DFT results

## unsupported (100) nanosheet comprising 6 cationic layers of orthorhombic Pca21-Hf0.5Zr0.5O2, polar c axis, alternate Hf and Zr layers, 1 × 2 in-plane cell, bare surfaces, 2 Ga-for-Hf substitution and 1 O vacancy per 51 Å² cell, dopants in the outermost cation plane at the face that had the lower vacuum level before doping
PBEsol on r2SCAN+rVV10 geometries results
remark: not checked against measurements; the doped film is only metastable
solution energy (taking up β-Ga2O3 and giving off monoclinic HfO2): -0.287 eV per Ga
change on doping in the vacuum-level step (face with the higher vacuum level before doping minus face with the lower vacuum level before doping): -0.23 eV

## dimerized Si(100) (2×1) fully covered by OH/H pairs, one per dimer, with the OH groups in line along one side of the row, N atom (bonded to 2 C and Al; accepting an H bond from O) of intact adsorbed Al(NMe2)3, surface coverage 0.85 nm⁻²
r2SCAN on r2SCAN+rVV10 geometries results
remark: the surface is metastable, as it has a lower form; at best metastable, as a reacted form is lower
Bader charge of N (ground state): -1.43 e
Bader charge of N (with the core hole, counting its charge): -1.28 e
adsorbate's gain of Bader electrons with the core hole (which overstates the charge transfer): 0.15

## Pd on Ti's site in amorphous Ru50Ti50, mean over sites
PBEsol on r2SCAN geometries results
remark: not checked against measurements; a learned potential made the glass; only 1 site gave a value; sites were chosen for an easy hop of the host's atom
binding energy to a neighbouring Ti vacancy (positive if they attract): 0.06 eV
barrier to hop into a neighbouring Ti vacancy: 1.02 eV

## monoclinic HfO2 (#14), pair made of hafnium-site scandium and the copper interstitial (Sc(Hf)–Cu(i)), charge -1, spin 1/2, about C1 symmetry, nucleus: Hf with 7 O at 2.09 to 2.30 Å and 1 Cu at 2.58 Å, 2.58 Å from the atom with the most spin
DD-PBE0 on HSE06 geometries results
remark: this charge is never the stable one
net spin on the atom (in its Voronoi cell): 0.163 electrons

## a-InGaZnO4 cooled at a rate of 3 × 10¹² K/s, O atom (bonded to 3 In and 1 Zn; 3.22 Å from the defect) at an O vacancy holding one H (charge +1; as H on metal; the missing O was bonded to 1 In, 1 Ga and 1 Zn; nearest metals Ga at 1.9 Å, Zn at 1.9 Å, In at 2.2 Å, Ga at 3.5 Å and Ga at 3.5 Å)
HSE06 on r2SCAN geometries results
remark: such values missed their lab check; a learned potential made the glass
quadrupole coupling C_Q of ¹⁷O: 2.89 MHz

## amorphous indium gallium oxide with an atomic In:Ga ratio of 1:1, O atom (bonded to 2 In and 1 Ga; 3.61 Å from the defect) at interstitial H (charge +1; as a hydroxyl; nearest metals In at 2.5 Å, In at 2.6 Å, In at 2.7 Å, Ga at 2.8 Å and Ga at 2.8 Å)
r2SCAN meta-GGA results
remark: not checked against measurements; a learned potential made the glass; includes a lasting rearrangement of the glass; without the cell's charged background, about 0.2 eV higher per unit of positive charge; with the core hole its sign may differ
initial-state O 1s binding-energy shift (relative to its element's mean in the defect-free film): -0.01 eV
initial-state O 1s binding-energy shift (relative to the same atom without the defect): 0.17 eV

## hydroxylated (0001) surface of hexagonal La2O3 with 10.0 OH groups per nm², N atom (in C7H12NOZr; bonded to 2 C and Zr; accepting an H bond from O) of the adsorbed product of the step O-Zr(C5H5)(NMe2)2* + H2O → O-Zr(C5H5)(NMe2)(OH)* + HNMe2 (earlier: ZrCp(NMe2)3 binds at O-H and loses NMe2 as HNMe2), surface coverage 0.83 nm⁻²
r2SCAN ΔSCF on r2SCAN+rVV10 geometries results
remark: not checked against measurements; one of several forms of this termination; the surface is metastable, as it has a lower form; the product may have lower forms
initial-state part of the N 1s shift (relative to N bonded to 2 C and Zr in gaseous ZrCp(NMe2)3, a mean over 3 such atoms): -1.18 eV

## amorphous In-Zn oxide (In:Zn = 1:1), O atom (bonded to 3 In and 2 Zn; 3.32 Å from the defect) at an O vacancy (charge 0; the missing O was bonded to 3 In; nearest metals In at 2.0 Å, In at 2.3 Å, In at 2.6 Å, Zn at 3.2 Å and Zn at 3.3 Å)
r2SCAN meta-GGA results
remark: not checked against measurements; a learned potential made the glass; it may ionize in a larger cell; with the core hole its sign may differ
initial-state O 1s binding-energy shift (relative to its element's mean in the defect-free film): 0.01 eV
initial-state O 1s binding-energy shift (relative to the same atom without the defect): 0.19 eV